Calculated properties

r²SCAN+rVV10 predicts that a (0001) slab in vacuum with 6 cation layers cleaved from bulk wurtzite ZnO (space group P6_3mc) ((2×2) surface cell of 36 Å², F⁻ added to the positive face and H⁺ to the negative face, 3 of each) (remark: not checked against measurements) has an average metal–fluorine bond distance for F bonded to 3 cations at the positively poled surface of 2.12 Å, an average Bader charge of 3-fold coordinated F on the positive polar surface of -0.76 e, an average metal–oxygen bond distance for O bonded to 4 cations at the positively poled surface of 2.00 Å and an average Bader charge of 4-fold coordinated O on the positive polar surface of -1.20 e.